Formula, Case, Functional, Remark, Initial-state O 1s binding-energy shift (relative to its element's mean in the defect-free film) [eV], Initial-state O 1s binding-energy shift (relative to the same atom without the defect) [eV]
amorphous InGaZnO₄ quenched at 270 K/ps, "O atom (bonded to 3 In and 1 Ga; 3.56 Å from the defect) at an O vacancy holding one H (charge +1; as H on metal; the missing O was bonded to 2 In and 1 Ga; nearest metals Ga at 1.9 Å, In at 2.3 Å, In at 2.6 Å, Zn at 2.8 Å and In at 3.1 Å)", r²SCAN, "not checked against measurements; a learned potential made the glass; without the cell's charged background, about 0.2 eV higher per unit of positive charge; with the core hole its sign may differ", 0.56, 0.16